DFT results

Compound; Space group; Functional; Remark; Electron effective mass [m0]
Zn6Se5O; #157; r2SCAN meta-GGA; -; 0.13
Bi2Si2O7; #12; PBEsol+D3(BJ); -; 0.67
ordered Mg0.125Cd0.875S; #156; HSE06 hybrid DFT; -; 0.19
InAl5As3Sb3; #156; r2SCAN meta-GGA; -; 0.12
MgY2ZrN4; I-42m; r²SCAN+D3(BJ)-ATM; -; 0.87
CaPdAs2O6; R3; r2SCAN meta-GGA; -; 1.13
NaAlSeS; #5; DFT-LDA; doubtful: it relaxed to a cell whose proportions differ from the given one's by over 8%; 0.22
Y2InSbTe6; #8; HSE06+D3(BJ); -; 0.34
CaLaAsS; #160; r²SCAN+D3(BJ); -; 0.34
ordered WS0.5Te0.25Se1.25; #8; rVV10; doubtful: it relaxed to a cell whose proportions differ from the given one's by over 8%; 0.50
KAgF2; #194; HSE06 hybrid DFT; -; 0.59
K2BaMoWO8; #160; HISS; doubtful; 3.80
NaGaGeSe2S2; #5; DFT (PBEsol); -; 0.36
CaScLiS3; C2/m; r²SCAN+rVV10; -; 0.49
RbAu3Te2; P-3m1; r2SCAN meta-GGA; doubtful: two programs disagree under PBEsol; 0.72
MgCd2Be2Te5; #119; r²SCAN+SOC; -; 0.18
LuScV2O8; I-4; HSE06 hybrid DFT; doubtful; 2.05
Cs2SrHgCl6; #225; TASK; -; 0.67
TiP2O6F2; P-3; rVV10; doubtful; 2.42
RhScBr6; C2; r²SCAN+D3(BJ); doubtful; 2.51
Ca2SnPb3Te6; #5; HSE06 hybrid DFT; doubtful; 0.16
SrCaNBr; P63mc; DFT-LDA; doubtful; 0.71
ordered Cd0.8Hg0.2S; #82; r2SCAN meta-GGA; -; 0.13
ordered Cd0.2Mg0.2Zn0.6S0.4Te0.6; #8; WC; -; 0.12
half-Heusler HfIrAs; -; HSE12s; -; 0.07
RbAgZnSe2; #67; HISS; -; 0.27
As2OS2; #1; HSE06+D3(BJ); -; 0.28
MgBe2ZnSe4; P-42m; HSEsol; -; 0.32
PbCdTe2; P3m1; mTASK; -; 0.39
Sn2HfSiO8; #65; WC; -; 0.29
ordered InP0.6As0.4; #44; MVS; -; 0.11
SnGe5S2Te4; #8; HSE06 hybrid DFT; doubtful; 0.23